Computed values

Am2O7Ta2 in Fd-3m, No. 227 was studied in r2SCAN, where its mean Bader charge (Am) equals 1.75 e, its mean Bader charge (Ta) equals 2.92 e and its mean Bader charge (O) equals -1.33 e.
Within r2SCAN+rVV10, AgBr4Rb2Tl in Cmcm, No. 63 is found to have a mean Bader charge (Rb) of 0.83 e, a mean Bader charge (Tl) of 0.72 e, a mean Bader charge (Ag) of 0.44 e and a mean Bader charge (Br) of -0.70 e.
TiMnNi2Pt2Al2 in P-4m2 was studied in r2SCAN, where its mean Bader charge (Ti) equals 1.52 e, its mean Bader charge (Mn) equals 0.83 e, its mean Bader charge (Ni) equals -0.63 e, its mean Bader charge (Pt) equals -2.40 e and its mean Bader charge (Al) equals 1.85 e.
Sc3Zr3RuBi2 in P-62m was studied in r2SCAN, where its mean Bader charge (Sc) equals 1.34 e, its mean Bader charge (Zr) equals 0.86 e, its mean Bader charge (Ru) equals -2.93 e and its mean Bader charge (Bi) equals -1.85 e.
Within r2SCAN+rVV10, vanadium(V) fluoride in Pnma, No. 62 is found to have a mean Bader charge (V) of 2.61 e and a mean Bader charge (F) of -0.52 e.
Within r2SCAN, SbP2O6F in C2/c is found to have a mean Bader charge (Sb) of 2.24 e, a mean Bader charge (P) of 3.88 e, a mean Bader charge (O) of -1.54 e and a mean Bader charge (F) of -0.77 e.
Within r2SCAN, AgF4Pb in I4/mcm, No. 140 is found to have a mean Bader charge (Ag) of 1.24 e, a mean Bader charge (Pb) of 1.66 e and a mean Bader charge (F) of -0.73 e.
CaCu4In in F-43m, No. 216 was studied in r2SCAN, where its mean Bader charge (Ca) equals 1.31 e, its mean Bader charge (Cu) equals -0.32 e and its mean Bader charge (In) equals -0.01 e.
HgFeBr4 in P-42c was studied in r2SCAN+U+rVV10, where its mean Bader charge (Hg) equals 0.70 e, its mean Bader charge (Fe) equals 1.20 e and its mean Bader charge (Br) equals -0.48 e.
AlH2KMg3O12Si3 in P1, No. 1 was studied in r2SCAN, where its mean Bader charge (K) equals 0.90 e, its mean Bader charge (Mg) equals 1.76 e, its mean Bader charge (Al) equals 2.57 e, its mean Bader charge (H) equals 0.55 e, its mean Bader charge (Si) equals 3.33 e and its mean Bader charge (O) equals -1.65 e.
disilver chromate in Fddd, No. 70 was studied in r2SCAN, where its mean Bader charge (Ag) equals 0.80 e, its mean Bader charge (Cr) equals 2.16 e and its mean Bader charge (O) equals -0.94 e.
Within r2SCAN, LaRh2Zn2B in P4/mmm is found to have a mean Bader charge (La) of 1.53 e, a mean Bader charge (Rh) of -0.58 e, a mean Bader charge (Zn) of -0.09 e and a mean Bader charge (B) of -0.20 e.
Within r2SCAN, MnRh5Ti6 in Cmmm, No. 65 is found to have a mean Bader charge (Ti) of 1.40 e, a mean Bader charge (Mn) of -0.84 e and a mean Bader charge (Rh) of -1.51 e.
Within r2SCAN+rVV10, Ba3CdS9U2 in P-3m1, No. 164 is found to have a mean Bader charge (Ba) of 1.60 e, a mean Bader charge (Cd) of 1.04 e, a mean Bader charge (U) of 2.13 e and a mean Bader charge (S) of -1.12 e.
CuIn8Sc2 in P4/mmm, No. 123 was studied in r2SCAN, where its mean Bader charge (Sc) equals 1.38 e, its mean Bader charge (Cu) equals -0.34 e and its mean Bader charge (In) equals -0.30 e.
Within r2SCAN, HfPt6Sb in P4/mmm, No. 123 is found to have a mean Bader charge (Hf) of 2.02 e, a mean Bader charge (Pt) of -0.49 e and a mean Bader charge (Sb) of 0.92 e.